Calculations on a primary Si recoil in Si3N4 (β-Si3N4 type, single 106 eV recoil event from a site 4-fold coordinated by N, 182-atom simulation cell at 0 K, initial velocity tilted ≈3° from [0001] and 31° from head-on with a bonded atom, Si lying 2.9 Å along the initial line of flight and 0.1 Å off it) with r²SCAN molecular dynamics yield a number of atoms left out of place (interstitial, shifted or on another element's site) of 6, a number of atoms that took a like atom's site of 1 and a final distance of the struck atom from its site of 0.2 Å.